Calculated properties

compound & symmetry & functional & result \\
\hline
Na$_{2}$LaAcS$_{4}$ & P2/m & r2SCAN+rVV10 & average Bader charge of Na 0.87 e; average Bader charge of La 1.92 e; average Bader charge of Ac 2.04 e; average Bader charge of S -1.42 e \\
Ta$_{3}$Fe$_{2}$Ru & P4/mmm & r²SCAN & first-neighbor distance r(Ta–Fe) 2.63 Å; first-neighbor distance r(Ta–Ru) 2.73 Å \\
YbMnSi$_{2}$O$_{7}$ & C2 & HSE & theoretical E$_{g}$ (direct) 2.92 eV \\
Y$_{2}$PdCu$_{4}$Ga$_{3}$ & P$\bar{4}$m2 & r²SCAN & colour parameter L* 83; CIELAB red-green coordinate a* 5; yellowness (b*) 15; CIELAB chroma 16 \\
LaCo$_{5}$P$_{3}$ & Cmcm & r²SCAN & occupation n_5d per La atom 2.4; lanthanum 5d band centre (filled states only, Fermi level at zero) -3.25 eV; occupation n_4f per La atom 0.2; lanthanum 4f band centre (filled states only, Fermi level at zero) -2.04 eV; occupation n_3d per Co atom 7.9; cobalt 3d band centre (filled states only, Fermi level at zero) -2.20 eV \\
Cr$_{3}$(PO$_{4}$)$_{2}$ & P2$_{1}$/c & r2SCAN+U & B/G 2.26; longitudinal speed of sound 6.64 km/s; transverse wave speed c$_{T}$ 3.50 km/s; average sound speed v$_{avg}$ 3.91 km/s; Debye characteristic temperature 512 K; minimum lattice thermal conductivity κ$_{min}$ 1.5 W/m-K \\
SrAl & P6$_{3}$/mmc & r2SCAN+rVV10 & interband contribution to ε$_{2}$ at 0.5 eV 48; interband contribution to ε$_{2}$ at 0.75 eV 25; interband contribution to ε$_{2}$ at 1 eV 19; interband contribution to ε$_{2}$ at 1.25 eV 11; interband contribution to ε$_{2}$ at 1.5 eV 16; interband contribution to ε$_{2}$ at 2 eV 15 \\
ZnAl2(SeO3)4 & Pc & r2SCAN shifted to the HSE06 gap & direct absorption onset at α = 1 μm⁻¹ 5.52 eV; theoretical absorption threshold measured from the band-gap energy 0.08 eV; direct absorption onset at α = 10 μm⁻¹ 5.98 eV; linear absorption coefficient (direct transitions, 589 nm) 0.00 per μm; photovoltaic efficiency limit of a 0.5 μm film from direct optical transitions 0.0 % \\
YIrGe & Pnma & r²SCAN & volume-normalised absorption cross-section of a small spherical particle in water over 400–700 nm 12 μm²/μm³; volume-normalised absorption cross-section of a small spherical particle in water over 700–1350 nm 5.5 μm²/μm³ \\
TiIn & P4/mmm & r²SCAN & plasma frequency ω$_{p}$ 2.55 eV; √⟨v_F²⟩ 3.62 ×10⁵ m/s; ρλ 31.4 ×10⁻¹⁶ Ω m²; minimum plasma frequency 2.54 eV; ω$_{p}$,max 2.57 eV; resistivity–mean free path product along the best axis 29.0 ×10⁻¹⁶ Ω m² \\
Sc$_{2}$IrGa$_{8}$ & P4/mmm & r²SCAN & volume 17.0 Å³ per atom \\
LaRh2In & P63/mmc & r²SCAN & real relative permittivity (n² − k²) at 633 nm -0.44; Im(ε) at 633 nm 23 \\